When the reaction C2H5* + O* → CH3CH* + OH* on the Ru(10-15) surface is calculated with r²SCAN+rVV10//rev-vdW-DF2 (remark: not checked against measurements), the reaction energy with each species adsorbed separately is 0.20 eV. We ran RPBE//r²SCAN+rVV10 on the reaction RuO3(OH)* + H2 → (RuO3(OH)·H2)* (with its H-H bond parted) on TiN(111), with a full layer of O in the places of the next N, and H on one O in three, carrying the product of O-H* + RuO4 → O* and (RuO4·H)* (lateral cell area: 0.93 nm²) (remark: not checked against measurements; a structure isn't fully relaxed; other bonds change too; the path runs on past a lower product; the reference surface relaxed to a lower form) and found that its reaction energy from the separated reactants to the adsorbed products, with the surface annealed is -0.29 eV. When the reaction cyclo[CH2CH2CH2CH2CH2CH]* → cyclo[CH2CH2CH2CH2CHCH]* + H* on Si-terminated C49-TiSi2(021) (axes a < c < b) is calculated with optB88-vdW//rev-vdW-DF2 (remark: not checked against measurements), the reaction energy with each species adsorbed separately is 0.29 eV. When the decomposition of surface-bound CH3C(CH3)NC(CH3)(O)O to surface-bound CH3C(CH3)NC(CH3)O and oxygen adatom on Cu(111) is calculated with r²SCAN+rVV10//rev-vdW-DF2 (remark: not checked against measurements), the reaction energy with each species adsorbed separately is -0.18 eV. When the reaction Al(CH3)2F* → Al(CH3)2* + F* on Al-terminated RuAl(100) is calculated with optB88-vdW//rev-vdW-DF2 (remark: this method puts whole depositions too far uphill), the reaction energy with each species adsorbed separately is 0.79 eV. When the bond-breaking step that turns adsorbed CH3F into adsorbed CH3 plus fluorine adatom on Co/Si-terminated CoSi(100) is calculated with r²SCAN+rVV10//rev-vdW-DF2 (remark: not checked against measurements; the slab's lower magnetic state isn't used), the reaction energy with each species adsorbed separately is -1.91 eV. We ran r²SCAN+rVV10 on the reaction TaCl5 → TaCl5* (between the inhibitors) at a full inhibitor layer of (dimethylamino)trimethylsilane (bound by SiMe3(NMe2) → SiC5H14N* + ½ H2; 2.0 per nm²) on bare tungsten(110) (lateral cell area: 1.48 nm²) (remark: not checked against measurements; the inhibitors move aside, over an unknown barrier) and found that its reaction energy before product desorption, relative to the separated reactants is -3.51 eV. We ran optB88-vdW//rev-vdW-DF2 on Al(N(CH3)3)* → Al* + N(CH3)3* on the Ni(111) surface (remark: this method puts whole depositions too far uphill) and found that its reaction energy with each species adsorbed separately is 0.28 eV. We ran rev-vdW-DF2//r²SCAN+rVV10 on the reaction O-H* + HfCl4 → O-HfCl3* + HCl at a full inhibitor layer of benzenethiol (bound by PhSH + OH* → C6H5S* + H2O; 4.2 per nm²), less one molecule per cell, on non-crystalline HfO2 with 6.7 surface OH groups per square nanometer (lateral cell area: 1.19 nm²) (remark: not checked against measurements; one patch of a glass that a learned potential made) and found that its overall reaction energy, separated reactants to separated products is 0.62 eV. We ran r²SCAN+rVV10//rev-vdW-DF2 on the reaction BN* → B* + N* on Rh(211) (remark: not checked against measurements; the slab's lower magnetic state isn't used) and found that its reaction energy with each species adsorbed separately is -0.14 eV. When the surface reaction CH3NCH2(ads) → CH2NCH2(ads) + H(ads) on the Mo/N-terminated (001) plane of β-Mo2N is calculated with r²SCAN+rVV10//rev-vdW-DF2 (remark: not checked against measurements; the program warned about an electronic state), the reaction energy with each species adsorbed separately is -0.15 eV. When the reaction Al(Me-amd)I2* → AlI2* + Me-amd* on Al/Rh-terminated RhAl(110) (Me-amd: N,N'-dimethylacetamidinate) is calculated with r²SCAN+rVV10//rev-vdW-DF2 (remark: this method puts whole depositions too far uphill; a bond is so stretched that an adsorbate may be little more than its pieces; a pose with a barely broken bond is lower), the reaction energy with each species adsorbed separately is 1.26 eV. When surface decomposition of SiI2* to SiI* + I* on the Si termination of CoSi2(111) is calculated with optB88-vdW//rev-vdW-DF2 (remark: not checked against measurements), the reaction energy with each species adsorbed separately is -0.21 eV. We ran rev-vdW-DF2//r²SCAN+rVV10 on the reaction H(g) + CH3* → CH2* + H2(g) (abstraction by a radical) at a surface Si atom on 4H-SiC(0001) that is otherwise covered with H (neighbouring Si site occupied by H, cell area 0.98 nm²) (remark: not checked against measurements) and found that its reaction energy ΔE, separated reactants → separated products is -0.23 eV. We ran ωB97M-V//r²SCAN+rVV10 on the reaction O-H* + SiH3(NiPr2) → O-SiH3* + HNiPr2 (SiH3(NiPr2) = (diisopropylamino)silane) on methylated amorphous SiO2 with 2.8 Si-CH3/nm² and 1.4 OH/nm² (model of SiOCH) (lateral cell area: 1.45 nm²) (remark: not checked against measurements; one patch of a glass that a learned potential made; the slab may have a lower form) and found that its reaction energy before product desorption, relative to the separated reactants is -1.31 eV, its overall reaction energy, separated reactants to separated products is -0.83 eV and its byproduct desorption energy, E_des is 0.47 eV. When the transformation of surface-bound Hf(NH)I3 into surface-bound Hf(HI)NI2 on the hafnium/nitrogen-terminated (100) face of HfN is calculated with r²SCAN+rVV10//rev-vdW-DF2 (remark: this method puts whole depositions too far uphill; the program warned about an electronic state), the reaction energy with each species adsorbed separately is 3.26 eV. We ran ωB97M-V//r²SCAN+rVV10 on the reaction Hf(NMe2)3* → Hf(NMe2)2* + NMe2* (further dissociation; following Hf(NMe2)4 → Hf(NMe2)3* + NMe2*; the grafted Hf is bonded to one N of the surface) on clean (0001) face of β-Si3N4 (1.50 nm² slab cell) (remark: not checked against measurements; other bonds change too; the initial surface has a lower form) and found that its ΔE_rxn is 0.90 eV. We ran r²SCAN+rVV10//rev-vdW-DF2 on MoO2Br* → MoOBr* + O* on the Si-terminated (10-11) surface of hexagonal MoSi2 (remark: this method puts whole depositions too far uphill) and found that its reaction energy with each species adsorbed separately is -0.02 eV. When the surface reaction Ta(CH3)4Cl_ads + H_ads → Ta(CH3)3Cl_ads + CH4_ads on Al-terminated Al3Ta(110) is calculated with rev-vdW-DF2 (remark: this method puts whole depositions too far uphill), the reaction energy with each species adsorbed separately is -1.36 eV. We ran RPBE//rev-vdW-DF2 on the reaction RuI2* → RuI* + I* on Ru/Si-terminated CsCl-type RuSi(110) (remark: this method puts whole depositions too far uphill) and found that its reaction energy with each species adsorbed separately is 0.47 eV. We ran rev-vdW-DF2//r²SCAN+rVV10 on the reaction C4H12NOSi* + H* → C4H13NOSi at a full inhibitor layer of bis(dimethylamino)dimethylsilane (bound by SiMe2(NMe2)2 + H* → SiC4H12N* + C2H7N; 2.0 per nm²) on amorphous TiO2 with 4.1 OH per nm² (1.46 nm² cell) (remark: r2SCAN+rVV10 missed its lab check on layers' densities and losses; one patch of a glass that a learned potential made) and found that its energy change of reaction, with the products still adsorbed is 0.06 eV, its reaction energy with products at infinite separation is 1.26 eV and its byproduct desorption energy, E_des is 1.20 eV. When the reaction O-H* + HfCl4 → O-HfCl3* + HCl on w-CoO(0001) with a bridging OH density of 5.7 × 10¹⁴ cm⁻² (Co native oxide model) (lateral cell area: 1.40 nm²) is calculated with HSE06-D3(BJ)//r²SCAN+rVV10 (remark: not checked against measurements; other bonds change too), the reaction energy before product desorption, relative to the separated reactants is -2.34 eV, the overall reaction energy, separated reactants to separated products is -1.93 eV and the byproduct desorption energy, E_des is 0.41 eV. When H abstraction from Mo(acac)3* by the Mo(110) surface to form Mo(CH3C(O)CC(CH3)O)(acac)2* and H* (acac: acetylacetonate) is calculated with r²SCAN+rVV10//rev-vdW-DF2 (remark: this method puts whole depositions too far uphill), the reaction energy with each species adsorbed separately is -0.18 eV. When cyclo[CH(CH2CH3)CH2CH2CH2CH2]* → cyclo[C(CH2CH3)CH2CH2CH2CH2]* + H* on Ir(111) is calculated with r²SCAN+rVV10//rev-vdW-DF2 (remark: not checked against measurements), the reaction energy with each species adsorbed separately is 0.01 eV.